Calculations on Li<sub>2</sub>Sr<sub>3</sub>Zn<sub>2</sub>P<sub>4</sub> (space group P-3m1) with r2SCAN yield an electron density-of-states effective mass of 0.36 m₀, a N<sub>c</sub> at 300 K of 5.4e+18 per cm³, a splitting between the lowest and second-lowest conduction bands of 0.87 eV, a m<sub>h</sub>* of 0.48 m₀, a m<sub>h</sub>* (DOS) of 0.79 m₀ and an effective density of states for holes at T = 300 K of 1.8e+19 per cm³.